Formula & Symmetry & Case & Method & Remark & Result \\
\hline
MgCN2 & C2/m & - & r2SCAN & doubtful: two programs disagree under PBEsol & Tr(κ_L)/3 at room temperature 29.39 W/(m K); direction-averaged lattice contribution to the thermal conductivity at room temperature with every element isotopically pure 30.44 W/(m K) \\
GaIn2P2As & I-4m2, no. 119 & - & r²SCAN50 & - & calculated energy band gap 3.42 eV \\
Pt2Hf3SSe9 & P3m1, no. 156 & -0.5% uniaxial strain along [1-100] & HSE06 & - & calculated minimum direct energy gap 1.641 eV \\
Ca2O2Cl3 & C2/m, no. 12 & - & PBEsol & - & ΔE_f -1.93 eV atom⁻¹ \\
Al2PdAgTa2 & C2/m, no. 12 & - & PBEsol & - & DOS within ~0.2 eV of E_F 0.663 states/eV per atom; shear modulus (VRH average) 95.25 GPa; E_VRH 243.6 GPa; polycrystalline Poisson's ratio ν (Hill average) 0.279; longitudinal wave speed c_L in a polycrystal 5.275 km/s; transverse elastic wave velocity in the polycrystal 2.922 km/s \\
Nb3TaCu4O12 & C2, no. 5 & - & r2SCAN & - & V/N 13.7 Å^3/atom \\
CdMg3O4 & Cmmm & - & mBJ & - & calculated energy band gap 4.16 eV \\
lithium orthoarsenate & I-42m, no. 121 & - & GAM & - & calculated minimum direct energy gap 4.612 eV \\
GaMn2Si & P4/mmm, no. 123 & - & PBEsol & without LO-TO splitting & top zone-centre optical mode 384 1/cm \\
Pb2Sn2Se2TeS & Cm & +1.6% uniaxial strain along [010], other dimensions held & r²SCAN0 & - & calculated energy band gap 1.46 eV \\
Cu3As2O8 & P-1 & - & PBEsol+DMFT & not the ground state & largest long-lived d-shell local moment in the paramagnetic state 0.919 Bohr magnetons; largest unscreened (instantaneous) d-shell local moment 0.968 Bohr magnetons \\
SnAg2Ni2Sb & P4mm, no. 99 & - & LDA & - & ΔE_f 0.06 eV atom⁻¹ \\